Simulation summary

Task: estimate the DFT-r2SCAN result for Cu2Tl2GeTe4 [Ibam].
Answer: net magnetic moment 0.00 μB per atom

Q: What does DFT-r2SCAN give for neutral V_Fe in intermetallic Fe3Ir2 [C2/m]?
A: The change of the net moment by a vacancy is 3.66 μB.

Q: What does r2SCANh give for Zn7Cu16GeSi8S32 [Cm]?
A: The formation energy is -0.69 eV per atom.

Task: estimate the DFT-r2SCAN result for SrCuSn3 [Cmmm].
Answer: net magnetic moment 0.00 μB per atom

Task: estimate the DFT-r2SCAN result for the rhodium silicide Rh2Si [I4/mcm].
Answer: density 9.79 g/cm³, energy above competing phases 140 meV/atom, cohesive energy 5.79 eV/atom and states at Fermi level 0.84 per eV per atom
In the lab, Rh2Si (PbCl2 type, Pnma) shows a density of 9.899 g/cm³ (X-ray density).

Task: estimate the DFT-r2SCAN result for intermetallic LuMnSn2(001) [Pbam] (remark: on (001), O next to Lu, H to Lu and Mn).
Answer: barrier to splitting adsorbed H2O in r2SCAN 0.34 eV and transition-state energy for splitting H2O in r2SCAN -0.857 eV

Q: What does the study of a defect (r2SCAN+rVV10, against HSE06's band edges) give for interstitial S in InSiTe3 [P-31m]?
A: The defect's formation energy in mid-gap, under the growth that favours it is 1.63 eV and the interstitial's formation energy in mid-gap, from its element is 0.71 eV.

Q: What does DFT-r2SCAN give for the (110) surface of CaAgF4 [I4/mcm] (remark: may be polar)?
A: The surface energy is 0.70 J/m².

Q: What does PET-MAD give for the (0001) surface of Li2HfN2 [P-3m1]?
A: The adsorption energy of whole H2O by a learned potential, which relaxed the structures is -0.46 eV.

Q: What does HSE06 with spin-orbit coupling give for the thallium molybdenum sulfide TlMo3S3 [P63/m]?
A: The narrowing of HSE06's band gap by spin-orbit coupling is 0.00 eV.

Q: What does DFT-r2SCAN give for PdSO4 [C2/c]?
A: The formation energy is -1.06 eV per atom.

Q: What does r2SCAN+rVV10 give for chalcopyrite BeSiAs2 [I-42d]?
A: The elongation of the equilibrium shape is 1.04, the flatness of the equilibrium shape is 1, the share of the equilibrium shape on its main form of face is 39 %, the mean surface energy of the equilibrium shape is 1.206 J/m², the formation energy of a 5 nm particle is -0.116 eV per atom and the sphericity of the equilibrium shape is 0.94.

Q: What does r2SCANh give for the hafnium tin oxide HfSnO4 [P2/c]?
A: The formation energy is -2.82 eV per atom.

Q: What does DFT-r2SCAN give for a (11-20) slab of gadolinium iron antimonide Gd6FeSb2 [P-62m]?
A: The surface energy is 0.93 J/m².

Task: estimate the DFT-r2SCAN result for zinc-blende CdS.
Answer: net magnetic moment 0.00 μB per atom

Task: estimate the RPBE result for intermetallic PuIn3(111) [Pm-3m].
Answer: adsorption energy of H by RPBE 0.06 eV